We ran DD-PBE0 on an O vacancy in amorphous In-Ga-Zn oxide (In:Ga:Zn = 2:1:3) (27 sampled sites that can trap electrons, Fermi level at the conduction band minimum) (remark: a learned potential made the glass; not checked against measurements) and found that its percentage of sites with q = 0 as the lowest-energy charge state is 56 % and its percentage of sites with q = +2 as the lowest-energy charge state is 44 %.